compound  system  theory  remark  d_W-C (new bond, final state) [angstrom]
OH-terminated α-cristobalite SiO2(101), 4.9 single SiOH/nm²  reaction O-WCl4* + BEt3 → O-WEtCl3* + BEt2Cl (ligand swap with a co-reactant; following O-H* + WCl5 → O-WCl4* + HCl; the grafted W is bonded to one O and one OH of the surface), 1.63 nm² supercell  r2SCAN+rVV10  the reference surface relaxed to a lower form  2.10